Calculated properties

Formula, Space group, Case, Method, Remark, Result
2-MnP4, P-1, electrons, r²SCAN + spin-orbit coupling, "The undoped crystal's own electrons and holes change the coefficient by 10 μV/K or more up to 10¹⁸ per cm³ at 600 K and up to 10¹⁹ at 900 K, and the second set's often at heavier doping and lower temperature too. Those values hang on the gap, and on giving electrons and holes the same relaxation time. r2SCAN usually makes a gap too narrow. HSE06 gives these bands a gap of 1.52 eV", maximum power factor divided by relaxation time at room temperature 24 ×10¹⁰ W/(m K² s); maximum power factor divided by relaxation time at 600 K 52 ×10¹⁰ W/(m K² s); maximum power factor divided by relaxation time at 900 K 66 ×10¹⁰ W/(m K² s)
Sr6Te5Se, "C2/m, no. 12", -, r²SCAN+rVV10, -, E_form -2.1 eV atom⁻¹